Crystal; Space group; Case; Method; Remark; Lattice thermal conductivity κL at 300 K with the defect modeled as a massless force-constant perturbation [W m⁻¹ K⁻¹]
4H-SiC; P63mc, hexagonal; interstitial F atom, 4H phase, 1 × 10^20 cm^-3 of defects with charge -1, ignoring scattering by free carriers, mean over crystal directions; HSE06 (partly with r²SCAN force constants) + T-matrix and Boltzmann transport; "the same calculation in r2SCAN missed its lab check on dopants that give free carriers; the defect's scattering is probably a little low; from a small supercell, whose images affect the defect strongly"; 363